Q: What does the Bethe-Salpeter equation (on r2SCAN's bands) give for PdZrCl$_{6}$ (No. 15)?
A: The E$_{b}$^BSE (lowest singlet exciton) is 1.938 eV and the E(S$_{1}$) − E(T$_{1}$) is 752.8 meV.

Task: estimate the DFT (r2SCAN) result for NaCa$_{2}$N (No. 194).
Answer: ρ$_{calc}$ 1.81 g/cm^3, E$_{hull}$ (compound itself excluded from the hull) 7 meV/atom, crystal binding energy relative to isolated atoms 3.18 eV per atom and DOS(E$_{F}$) 0.32 per eV per atom

Task: estimate the HSE06+D3 result for BiInSe$_{3}$ (No. 11).
Answer: calculated lowest direct bandgap 0.91 eV, ρ$_{calc}$ 7.23 g/cm^3 and E$_{hull}$ (compound itself excluded from the hull) -3 meV/atom

Q: What does DFT (r2SCAN) give for GaAl (No. 36)?
A: The electrical resistivity due to phonon scattering at room temperature along the least resistive direction is 9.25 uOhm cm, the ratio of the resistivity along the least conductive direction to that along the most conductive is 7.30, the phonon contribution to the resistivity at 77 K (Ziman formula, r2SCAN meta-GGA) is 2.54 uOhm cm, the phonon-limited (1/ρ)(dρ/dT) at room temperature from r2SCAN is 0.37 % per K, the τ$_{Drude}$ (300 K, r2SCAN) is 14.9 fs and the r2SCAN plasma frequency is 4.51 eV.